Computed values

r2SCAN+rVV10 run on β-Si3N4(10-10) with NH2 and NH coverages of 4.5 and 4.5 nm⁻², band of the antisymmetric C-H stretch of CH3 bonded to N (the 2nd highest in wavenumber of 3 such; 4 modes per cell) at the reacting site after the step N-H* + Hf(NMe2)4 → N-Hf(NMe2)3* + HNMe2, 1.3 nm² cell (remark: such values missed their lab check in r2SCAN+rVV10; the product may have lower forms) finished: harmonic wavenumber of the band's lowest mode = 2943 cm-1, harmonic wavenumber of the band's highest mode = 2958 cm-1